DFT results

MgZr2 in R-3m by r²SCAN => EFG Vzz (Mg) -1.81 ×10²¹ V/m², EFG asymmetry (Mg) 0.00, modulus of the magnesium nuclear quadrupole coupling e²Qq/h 8.73 MHz, highest nuclear quadrupole resonance frequency of magnesium 2.62 MHz, EFG Vzz (Zr) 6.36 ×10²¹ V/m², EFG asymmetry (Zr) 0.00
CaPdAgAu in I-4m2 by r²SCAN => EFG Vzz (Ca) -1.57 ×10²¹ V/m², EFG asymmetry (Ca) 0.00, modulus of the calcium nuclear quadrupole coupling e²Qq/h 1.55 MHz, highest nuclear quadrupole resonance frequency of calcium 0.331 MHz, EFG Vzz (Pd) 7.05 ×10²¹ V/m², EFG asymmetry (Pd) 0.00
Cs3Np3ZrS8 in R-3m by r²SCAN+rVV10 => EFG Vzz (Cs) -15.5 ×10²¹ V/m², EFG asymmetry (Cs) 0.35, modulus of the cesium nuclear quadrupole coupling e²Qq/h 1.28 MHz, highest nuclear quadrupole resonance frequency of cesium 0.271 MHz, EFG Vzz (Zr) 1.04 ×10²¹ V/m², EFG asymmetry (Zr) 0.00
rhombohedral Sm2Rh3Ge in R-3m, No. 166 by r²SCAN => EFG Vzz (Rh) 8.41 ×10²¹ V/m², EFG asymmetry (Rh) 0.73, EFG Vzz (Ge) -5.33 ×10²¹ V/m², EFG asymmetry (Ge) 0.00, modulus of the germanium nuclear quadrupole coupling e²Qq/h 25.3 MHz, highest nuclear quadrupole resonance frequency of germanium 4.21 MHz